Computed values

* amorphous InGaZnO4 (cooled at 3 K/ps), Ga atom (bonded to 5 O; 3.15 Å from the defect) at an O vacancy holding one H (charge +1; as H on metal; the missing O was bonded to 3 In and 1 Zn; nearest metals Zn at 2.0 Å, In at 2.0 Å, In at 2.7 Å, In at 3.1 Å and Ga at 3.3 Å): DFT (r2SCAN) (remark: such values missed their lab check; a learned potential made the glass) ⁷¹Ga C_Q 15.6 MHz, electric-field-gradient (EFG) asymmetry η 0.19